Calculated properties

| Crystal | Space group | Functional | Valence-band spin splitting [meV] | CB spin splitting [meV] | k-linear conduction-band spin-splitting coefficient [eV Å] |
|---|---|---|---|---|---|
| RbPSe3 | P3121, No. 152 | r2SCAN + SOC | 14 | 0.00 | 0.16 |